First-principles data

PBEsol+D3 predicts that ZnAs$_{2}$ (zinc diarsenide) (space group I4$_{1}$22, tetragonal) has a ΔE$_{f}$ of -0.1 eV per atom. When ZnAs2 (P21/c) is measured, the formation enthalpy is -7.6 kcal/mol, or -0.11 eV/atom (298 K).

r²SCAN+D3(BJ)-ATM predicts that LaLuSe$_{3}$ (space group Pnma, orthorhombic) has a ΔE$_{f}$ of -2.3 eV per atom.

PET-OMat-S (machine-learned potential) gives Ta3V2 (space group I4/mmm) a ΔE$_{f}$ of 0.0 eV per atom.

DFT (r2SCAN) gives Ba$_{2}$ZrTiS$_{6}$ (space group Fm$\bar{3}$m, cubic) a ΔE$_{f}$ of -2.0 eV per atom.

MS0 gives Mg3Al (space group Pm-3m) a ΔE$_{f}$ of 0.0 eV per atom.

BEEF-vdW gives Zr$_{3}$CN$_{2}$ (space group Immm, orthorhombic) a ΔE$_{f}$ of -1.5 eV per atom.

DFT (PBEsol) predicts that RbCl2F (space group P4/mmm) has a ΔE$_{f}$ of -1.4 eV per atom.

hybrid DFT (HSE06) predicts that In$_{4}$BSb$_{5}$ (space group R3m, rhombohedral) has a ΔE$_{f}$ of 0.1 eV per atom.

DFT (PBEsol) predicts that LuFeNO (space group P4/mmm, tetragonal) has a ΔE$_{f}$ of -1.4 eV per atom.

N12 gives HfTi$_{4}$Se$_{10}$ (space group P$\bar{3}$m1, trigonal) (remark: doubtful: it includes the strain energy of another functional's geometry) a ΔE$_{f}$ of -1.1 eV per atom.

optB88-vdW gives Sc$_{3}$Pt$_{2}$Au (space group P4/mmm, tetragonal) (remark: doubtful: it includes the strain energy of another functional's geometry) a ΔE$_{f}$ of -1.2 eV per atom.

DFT (LDA) predicts that Cd$_{8}$S$_{3}$SeTe$_{4}$ (space group P3m1, trigonal) (remark: doubtful: it includes the strain energy of another functional's geometry) has a ΔE$_{f}$ of -0.4 eV per atom.